Calculated properties

We ran PET-OMat-S (machine-learned potential) on Nb5VCN5 in P3m1 and found that its mean atomic volume is 10.8 Å3/atom.